DFT results

Crystal	Space group	System	Functional	Valence band maximum below the vacuum level [eV]
V2W2O11	C2/m	(001) surface	r²SCAN+U+rVV10	8.43